DFT results

Task: estimate the GGA-PBEsol result for CaSnS2 (P4/mmm) (remark: doubtful).
Answer: total energy with respect to the P21/m structure -22.81 meV/atom